Task: estimate the r2SCAN meta-GGA result for a Zn atom (bonded to 5 O; 2.94 Å from the defect) at an O vacancy holding one H (charge +1; as H on metal; the missing O was bonded to 3 In; nearest metals In at 2.0 Å, In at 2.3 Å, In at 2.3 Å, Zn at 3.0 Å and In at 3.4 Å) in amorphous In-Zn oxide (In:Zn = 5:1) (remark: not checked against measurements; a learned potential made the glass; without the cell's charged background, about 0.2 eV higher per unit of positive charge; with the core hole its sign may differ).
Answer: initial-state Zn 1s core-level shift (CLS) from the mean Zn binding energy in the defect-free film 0.04 eV and Zn 1s BE shift (initial state only, same atom, defective minus pristine) 0.08 eV

Q: What does RPBE give for interstitial Cl in Fe [Im-3m] (ferromagnetic, another low site, Cl next to 5 Fe, 1.47 Å from the nearest ideal Fe site)?
A: The Cl Bader charge is -0.79 e, the chlorine atomic volume V from Bader partitioning is 12.5 Å³, the local magnetic moment on Cl is 0.01 μB and the total magnetic moment change ΔM with respect to the pristine host is -2.0 μB.

Task: estimate the harmonic transition-state theory on rev-vdW-DF2 result for the reaction PH2* → PH* + H* on Rh(100) (remark: this method missed its lab check on barriers; the saddle is mainly another motion than the bond's breaking).
Answer: log10 of the forward rate coefficient in s⁻¹ at 200 °C 12.3, log10 of the forward rate coefficient in s⁻¹ at 300 °C 12.3, log10 of the forward rate coefficient in s⁻¹ at 400 °C 12.3 and log10 of the reverse rate constant in s⁻¹ at 300 °C, per site at unit coverages -0.7

Q: What does PBE0-D3(BJ)/SMD//B3LYP-D4 give for the aqueous oxidation of the Si-Si bond of Si(OSiH3)(SiH3)(OH)-SiH3 (a cluster model of silicon with oxygen) by peracetic acid (3 additional explicit water molecules, 1 M etchant, stepwise oxidation) (remark: this method missed its lab check)?
A: The log10 of the Eyring rate constant per bond (s⁻¹) at 25 °C and 1 M etchant is 0.3.